Calculations on a (110)-oriented surface of zinc-blende ScN (8.6 Å thin film) with DFT (PBEsol) yield an E_surf of 1.67 J m-2. With PET-OMat-S (machine-learned potential), we obtain for a (010)-oriented surface of orthorhombic CoAuInBi (space group Pmn2_1, No. 31) (7.1 Å thin film) an E_surf of 0.64 J m-2.